DFT results

formula; system; theory; remark; result
CH3CH2CH2 adsorbed on Ni/Si-terminated NiSi(010) (axes b < a < c); -; rev-vdW-DF2; this method missed its lab check; E_f (vs. CH4(g), H2(g)) 0.91 eV
pseudomorphic Fe overlayer on Pt(110); -; RPBE; the same calculation in r2SCAN+rVV10 missed its lab check on wetting; "wetting energy per atom for monolayer 1 (relative to unstrained bulk metal, negative if wetting is favorable) -0.49 eV; ΔEf (ML 2) per atom vs. unstrained bulk metal 0.62 eV; ΔEf (ML 3) per atom vs. unstrained bulk metal -0.08 eV; change in surface free energy from the first ML at 0 K, with the metal chemical potential set to the bulk metal -0.70 J/m²; monolayer binding energy per adatom, relative to atoms in vacuum, for the first ML (> 0 if bound) 4.76 eV; E_buried − E_overlayer per film atom, for the first monolayer under the top substrate layer -0.10 eV"
amorphous sp²-bonded BN; reaction B-N + H2 → B-H + H-N of one molecule with one B-N bond, at one 1.48 Å bond picked for a low transition state, with the attacked B bonded to 3 N, and the leaving N to 3 B at angles of 102° and 143° to the bond, at the transition state; r²SCAN+rVV10; "the glass is a bond-switching model; the highest of 3 saddles; the H passes by way of another atom"; "imaginary-mode wavenumber with the rest of the host held rigid 357 cm-1; interatomic distance from the attacked B center to the leaving-group N 1.54 Å; B(attacked)–H(attacking, from the molecule) distance 1.76 Å; attacking hydrogen–transferred hydrogen separation 0.84 Å; N(leaving)–H(transferred) distance 2.41 Å"
reaction Si(OH)3(N(CH3)2) + HF → CH3(NHCH3) + SiF(OH)3 in aqueous solution; non-ionized species at 1 mol·L⁻¹ in pure water, solvent not modeled explicitly; ωB97M-V/SMD//B3LYP-D4; "checked against only a few measurements; the continuum hydrates HF too weakly"; "reaction Gibbs energy ΔrG at 25 °C -96.8 kJ/mol; electronic reaction energy ΔE -89.8 kJ/mol"